DFT results

Crystal & Space group & Case & lab value & Method & Remark & Calculated energy band gap [eV] \\
\hline
Ta2Fe3Mn & R-3m, #166 & - & - & HSE & - & 0.00 \\
VNi6Bi & P4/mmm, #123 & biaxial ε∥ = -2%, (001) plane & - & HISS & - & 0.00 \\
ordered Ta5Mo0.5W0.5 & C2/m, #12 & biaxial ε∥ = +0.75%, (001) plane & - & TM & - & 0.00 \\
BaSrLaRuO6 & R3, #146 & - & - & HSE & not the ground state & 2.31 \\
NbCd3 & Pm-3m & - & - & SCAN & - & 0.00 \\
Zr3S4Te2 & P3m1, #156 & biaxial ε∥ = -1%, (0001) plane & - & HSE12s & - & 0.00 \\
Rb2MnCl4Br2 & I4/mmm, #139 & lattice fixed to that of K2MnCl4Br2 & - & AM05+U+SOC & doubtful: the gap is so narrow that the bands may be crossed or inverted & 0.14 \\
RbLiCaTe2 & I-4m2 & - & - & SCAN & - & 2.73 \\
RbInSnBr6 & P312, #149 & - & - & HSE03 & - & 2.68 \\
ordered Sn0.5Ge0.5S0.5Te0.5 & R3m, #160 & +2.4% equibiaxial strain in (0001), other strain components zero & - & evGW0@r2SCAN & - & 0.28 \\
CoZnSi & P21/m, #11 & - & - & GGA-PBEsol & - & 0.00 \\
Zn2Cd4SeTe5 & P3m1, #156 & +3% equibiaxial strain in (0001), other strain components zero & - & r2SCAN50 & - & 3.50 \\
Sc3Ni2Zn & P4/mmm & +2.4% biaxial strain in the (100) plane & - & HSE & - & 0.00 \\
LiGaSSe & I212121, #24 & - & - & HISS & - & 4.27 \\
TiRuSi & I4mm, #107 & - & - & r²SCAN & - & 0.00 \\
NiSbTe & P3m1 & - & - & r2SCAN+SOC & - & 0.00 \\
ordered Ba0.5Sr0.5AgP & P-3m1, #164 & biaxial ε∥ = -1.2%, (0001) plane & - & GGA-PBEsol & - & 0.00 \\
BaPbF4 & P4/mmm & - & - & SG4 & - & 4.08 \\
BCT-zinc(II) oxide & - & uniaxial [001] strain of +0.8% & unstrained ZnO (hexagonal, P63mc): band gap 3.3 eV & GGA-PBEsol & - & 0.75 \\
Rb2KInBr4 & P2/m, #10 & uniaxial [001] strain of +2%, laterally clamped & - & sX-LDA & - & 3.46 \\
ordered Mg0.4Cd0.6S & R-3m, #166 & +2% equibiaxial strain in (10-10), other strain components zero & - & WC & - & 0.82 \\
Ca6SnPbNF & F-43m, #216 & - & - & r²SCAN & - & 0.40 \\
TiZrGe & I4/mmm, #139 & - & - & PBEsol+DMFT & - & 0.00 \\
AlB2N3 & Imm2 & +2% biaxial strain in the (010) plane, other dimensions held & - & DD-RSH-CAM & - & 5.32 \\
ordered Cd0.2Mg0.8Se0.8Te0.2 & Imm2, #44 & - & - & HSE & - & 2.27 \\
SrCu3Ag2 & Imm2, #44 & - & - & HSE & - & 0.00 \\
zinc metagermanate (ZnGeO3) & Amm2, #38 & - & - & HSE & - & 3.35 \\
KNa2CuO2 & I4/mmm, #139 & - & - & r²SCAN & - & 2.08 \\
Pd2Cd5Ag & Cmmm, #65 & - & - & HSE & - & 0.00 \\
hafnium diselenide (HfSe2) & R-3m, #166 & biaxial ε∥ = -3%, (0001) plane & unstrained HfSe2 (P-3m1): band gap 1.13 eV & Hartree-Fock & - & 6.13 \\
MgMoN2 & P63/mmc, #194 & uniaxial [0001] strain of +2%, laterally clamped & - & r²SCAN & - & 1.01 \\
alpha-iron disilicide & - & biaxial ε∥ = -1.6%, (001) plane & unstrained FeSi2 (β, orthorhombic, Cmce): band gap 0.87 eV (298 K, direct) & HISS & - & 0.00 \\